DFT results

Ti2Co2Pd (P4/mbm), (100)-oriented surface, t_film = 13.5 Å / HSE06 (remark: doubtful: it includes the strain energy of another functional's geometry) / surface energy 2.22 J/m2
YAgSn (P63mc), (10-10)-oriented surface, t_film = 16.2 Å / r2SCAN / surface energy 1.37 J/m2
Ta2Nb (I4/mmm), (100)-oriented surface, t_film = 9.8 Å / HSE06 (remark: doubtful: it includes the strain energy of another functional's geometry) / surface energy 2.51 J/m2
ScInAl (P-6m2), (11-20)-oriented surface, t_film = 7.0 Å / LDA (remark: doubtful: it includes the strain energy of another functional's geometry) / surface energy 1.19 J/m2
BiAlO3 (Pcca), (001)-oriented surface, t_film = 9.8 Å / MACE-MPA-0 (machine-learned potential) / surface energy 1.32 J/m2
LaInOSe2 (Aem2), (110) surface, 7.9 Å film / PET-OMAD-S+D3(BJ) (machine-learned potential) / surface energy 0.80 J/m2
Cd5STe4 (I-4m2), (100)-oriented surface, t_film = 4.5 Å / r2SCAN / surface energy 0.25 J/m2
Pt2Si3 (P63/mmc), (10-10)-oriented surface, t_film = 6.8 Å / r2SCAN / surface energy 1.90 J/m2
corundum-type V2O3, (11-20)-oriented surface, t_film = 9.5 Å / r²SCAN+D3(BJ)-ATM (remark: doubtful: it includes the strain energy of another functional's geometry) / surface energy 1.72 J/m2
CuSbSe (Pmn21), (100)-oriented surface, t_film = 9.6 Å / PBEsol / surface energy 0.55 J/m2
Cd2ZnS2Te (P3m1), (11-20)-oriented surface, t_film = 10.4 Å / r2SCAN / surface energy 0.18 J/m2
Sc3Pt2Al (Immm), (100)-oriented surface, t_film = 3.5 Å / PET-OMat-S (machine-learned potential) / surface energy 1.20 J/m2